{"formula": "wurtzite AlN with Zr on 6.25% of the cation sites and compensating vacancies on 2.08% of the cation sites", "case": "(0001) film at 0% biaxial strain, one quasi-random Al44Zr3N48 cell, single domain", "xc": "DFT (PBEsol)", "remark": "not checked against measurements", "elastic tensor component C11 [GPa]": 343, "elastic tensor component C12 [GPa]": 139, "elastic tensor component C13 [GPa]": 111, "elastic tensor component C33 [GPa]": 290, "elastic tensor component C44 [GPa]": 104}
{"formula": "polar orthorhombic (Pca21) Hf0.5Zr0.5O2 with Ga on 6.25% of the cation sites and compensating vacancies on 1.56% of the O sites", "case": "(001) film at 0% biaxial strain, one quasi-random Hf15Zr15Ga2O63 cell, single domain, axis 1 the long one and 3 along the polarization as counted from fluorite", "xc": "r2SCAN meta-GGA", "remark": "not checked against measurements", "elastic tensor component C11 [GPa]": 316, "elastic tensor component C22 [GPa]": 387, "elastic tensor component C33 [GPa]": 395, "elastic tensor component C23 [GPa]": 131, "elastic tensor component C13 [GPa]": 95, "elastic tensor component C12 [GPa]": 123}
{"formula": "wz-GaN with a cation-site La concentration of 25%", "case": "unstressed single-domain crystal, disorder represented by a single Ga₃₆La₁₂N₄₈ quasirandom cell", "xc": "DFT-LDA", "remark": "not checked against measurements", "elastic tensor component C11 [GPa]": 221, "elastic tensor component C12 [GPa]": 114, "elastic tensor component C13 [GPa]": 105, "elastic tensor component C33 [GPa]": 245, "elastic tensor component C44 [GPa]": 52}
{"formula": "wurtzite Al₀.₆₇Sc₀.₃₃N alloyed with Mg and Hf at 4.17% and 4.17% of the cation sites, respectively", "case": "unstressed single-domain crystal, disorder represented by a single Al₂₈Sc₁₆Hf₂Mg₂N₄₈ quasirandom cell", "xc": "r2SCAN meta-GGA", "remark": "not checked against measurements", "elastic tensor component C11 [GPa]": 296, "elastic tensor component C12 [GPa]": 145, "elastic tensor component C13 [GPa]": 132, "elastic tensor component C33 [GPa]": 192, "elastic tensor component C44 [GPa]": 100}
{"formula": "cation–anion codoped Pca2₁ ZrO₂ (Sc on 3.12% of cation sites, F on 1.56% of anion sites)", "case": "fully relaxed, one Zr₃₁ScO₆₃F special quasirandom structure (SQS), single-domain, x_1 along the long axis and x_3 along P, with P referenced to fluorite", "xc": "r2SCAN meta-GGA", "remark": "not checked against measurements", "elastic tensor component C11 [GPa]": 353, "elastic tensor component C22 [GPa]": 384, "elastic tensor component C33 [GPa]": 379, "elastic tensor component C23 [GPa]": 126, "elastic tensor component C13 [GPa]": 102, "elastic tensor component C12 [GPa]": 135}
{"formula": "polar orthorhombic (Pca21) ZrO₂ with Be on 3.12% of the cation sites and compensating vacancies on 1.56% of the O sites", "case": "(111) film, +2% biaxial strain, Zr₃₁BeO₆₃ SQS cell, single domain, axis 1 = long axis, axis 3 ∥ P (fluorite reference)", "xc": "DFT-LDA", "remark": "not checked against measurements", "elastic tensor component C11 [GPa]": 316, "elastic tensor component C22 [GPa]": 359, "elastic tensor component C33 [GPa]": 355, "elastic tensor component C23 [GPa]": 113, "elastic tensor component C13 [GPa]": 102, "elastic tensor component C12 [GPa]": 120}
{"formula": "polar orthorhombic (Pca21) Hf0.5Zr0.5O2 with La on 6.25% of the cation sites and compensating vacancies on 1.56% of the O sites", "case": "(001) film at -2% biaxial strain, one quasi-random Hf15Zr15La2O63 cell, single domain, axis 1 the long one and 3 along the polarization as counted from fluorite", "xc": "DFT-LDA", "remark": "not checked against measurements", "elastic tensor component C11 [GPa]": 425, "elastic tensor component C22 [GPa]": 365, "elastic tensor component C33 [GPa]": 399, "elastic tensor component C23 [GPa]": 147, "elastic tensor component C13 [GPa]": 151, "elastic tensor component C12 [GPa]": 189}
{"formula": "wurtzite Al0.67Sc0.33N with B on 8.33% of the cation sites", "case": "(0001) film at -3% biaxial strain, one quasi-random Al28Sc16B4N48 cell, single domain", "xc": "DFT (PBEsol)", "remark": "not checked against measurements", "elastic tensor component C11 [GPa]": 294, "elastic tensor component C12 [GPa]": 160, "elastic tensor component C13 [GPa]": 123, "elastic tensor component C33 [GPa]": 228, "elastic tensor component C44 [GPa]": 69}
{"formula": "w-GaN:(Be,O) with Be substituting 4.17% of cations and O substituting 4.17% of anions", "case": "unstressed single-domain crystal, disorder represented by a single Ga₄₆Be₂N₄₆O₂ quasirandom cell", "xc": "r2SCAN+rVV10", "remark": "not checked against measurements", "elastic tensor component C11 [GPa]": 344, "elastic tensor component C12 [GPa]": 125, "elastic tensor component C13 [GPa]": 94, "elastic tensor component C33 [GPa]": 399, "elastic tensor component C44 [GPa]": 94}
{"formula": "polar orthorhombic (Pca21) HfO₂ with Sr on 3.12% of the cation sites and compensating vacancies on 1.56% of the O sites", "case": "(001) film, +2% biaxial strain, Hf₃₁SrO₆₃ SQS cell, single domain, axis 1 = long axis, axis 3 ∥ P (fluorite reference)", "xc": "DFT (PBEsol)", "remark": "not checked against measurements", "elastic tensor component C11 [GPa]": 247, "elastic tensor component C22 [GPa]": 346, "elastic tensor component C33 [GPa]": 336, "elastic tensor component C23 [GPa]": 103, "elastic tensor component C13 [GPa]": 71, "elastic tensor component C12 [GPa]": 75}
{"formula": "polar orthorhombic (Pca21) Hf0.5Zr0.5O2 with Gd on 12.5% of the cation sites and compensating vacancies on 3.12% of the O sites", "case": "stress-free, one quasi-random Hf14Zr14Gd4O62 cell, single domain, axis 1 the long one and 3 along the polarization as counted from fluorite", "xc": "DFT (PBEsol)", "remark": "not checked against measurements", "elastic tensor component C11 [GPa]": 315, "elastic tensor component C22 [GPa]": 362, "elastic tensor component C33 [GPa]": 365, "elastic tensor component C23 [GPa]": 129, "elastic tensor component C13 [GPa]": 114, "elastic tensor component C12 [GPa]": 140}
{"formula": "polar o-phase Hf₀.₅Zr₀.₅O₂ (Pca2_1) doped with Mg on 3.12% of cation sites, with 1.56% of the O sites vacant for charge compensation and a further 3.12% vacant uncompensated", "case": "fully relaxed, one Zr₁₆Hf₁₅MgO₆₁ special quasirandom structure (SQS), single-domain, x_1 along the long axis and x_3 along P, with P referenced to fluorite", "xc": "HSE06 hybrid DFT", "remark": "not checked against measurements", "elastic tensor component C11 [GPa]": 322, "elastic tensor component C22 [GPa]": 388, "elastic tensor component C33 [GPa]": 384, "elastic tensor component C23 [GPa]": 123, "elastic tensor component C13 [GPa]": 93, "elastic tensor component C12 [GPa]": 122}
{"formula": "cation–anion codoped Pca2₁ Hf₀.₅Zr₀.₅O₂ (V on 6.25% of cation sites, N on 3.12% of anion sites)", "case": "fully relaxed, one Hf₁₅Zr₁₅V₂O₆₂N₂ special quasirandom structure (SQS), single-domain, x_1 along the long axis and x_3 along P, with P referenced to fluorite", "xc": "DFT-LDA", "remark": "not checked against measurements", "elastic tensor component C11 [GPa]": 241, "elastic tensor component C22 [GPa]": 340, "elastic tensor component C33 [GPa]": 335, "elastic tensor component C23 [GPa]": 84, "elastic tensor component C13 [GPa]": 40, "elastic tensor component C12 [GPa]": 69}
{"formula": "wurtzite AlN alloyed with Ca and Sn at 8.33% and 8.33% of the cation sites, respectively", "case": "unstressed single-domain crystal, disorder represented by a single Al₄₀Ca₄Sn₄N₄₈ quasirandom cell", "xc": "r2SCAN meta-GGA", "remark": "not checked against measurements", "elastic tensor component C11 [GPa]": 337, "elastic tensor component C12 [GPa]": 128, "elastic tensor component C13 [GPa]": 108, "elastic tensor component C33 [GPa]": 315, "elastic tensor component C44 [GPa]": 100}
{"formula": "wurtzite AlN alloyed with Zn and Zr at 8.33% and 8.33% of the cation sites, respectively", "case": "(0001) film, ε_xx = ε_yy = -2%, single SQS cell (Al₄₀Zn₄Zr₄N₄₈), single ferroelectric domain", "xc": "r2SCAN meta-GGA", "remark": "not checked against measurements", "elastic tensor component C11 [GPa]": 387, "elastic tensor component C12 [GPa]": 166, "elastic tensor component C13 [GPa]": 119, "elastic tensor component C33 [GPa]": 373, "elastic tensor component C44 [GPa]": 95}
{"formula": "w-Al₀.₆₇Sc₀.₃₃N:(Ti,C) with Ti substituting 4.17% of cations and C substituting 4.17% of anions", "case": "unstressed single-domain crystal, disorder represented by a single Al₃₀Sc₁₆Ti₂C₂N₄₆ quasirandom cell", "xc": "r2SCAN+rVV10", "remark": "not checked against measurements", "elastic tensor component C11 [GPa]": 309, "elastic tensor component C12 [GPa]": 155, "elastic tensor component C13 [GPa]": 134, "elastic tensor component C33 [GPa]": 198, "elastic tensor component C44 [GPa]": 106}